{"compound": "GaYN2", "space_group": "P3m1, no. 156", "system": "+2.4% biaxial strain in the (0001) plane, other dimensions held", "method": "PBEsol", "elastic strain energy [meV atom⁻¹]": 13.88, "mean biaxial stress (tension positive) [GPa]": 6.030}
{"compound": "ZnCdTe2", "space_group": "R3m, no. 160", "system": "-2.25% biaxial strain in the (0001) plane, other dimensions held", "method": "r²SCAN", "remark": "doubtful: it includes the strain energy of another functional's geometry", "elastic strain energy [meV atom⁻¹]": 39.97}
{"compound": "t-ZrO2", "system": "+2.4% uniaxial strain along [001]", "method": "PBEsol", "elastic strain energy [meV atom⁻¹]": 5.098, "tension-positive uniaxial stress [GPa]": 6.369}
{"compound": "BaSrTi2O6", "space_group": "Fm-3m", "system": "+3% uniaxial strain along [111]", "method": "CHGNet 0.3.0 (machine-learned potential)", "elastic strain energy [meV atom⁻¹]": 7.621, "tension-positive uniaxial stress [GPa]": 6.429}